DFT results

1. SnLi₈GeO₈ (Amm2, no. 38), sheared by +4.5% between the [010] and [001] axes: G0W0+BSE binding energy Eb of the lowest-energy direct exciton 1.046 eV, lowest dipole-allowed exciton energy 5.034 eV, absorption edge at α = 10 μm⁻¹ 4.907 eV, reflectance (589 nm) 7.855 %, index of refraction n for 589 nm light 1.779
2. NiCrYBaO₅ (P4mm, no. 99): PBEsol+DMFT maximum long-time d-shell magnetic moment in the paramagnetic phase 2.915 μB, max. instantaneous d moment 3.090 μB
3. Li2HgSiS3Se (Cm), Cm order with 50% unlike pairs: HSE06 volume per atom 21.8 Å³/atom
4. Mo₂S₂SeTe, two-dimensional (2D) nanosheet: MGGAC (remark: doubtful) VBM depth below vacuum 6.17 eV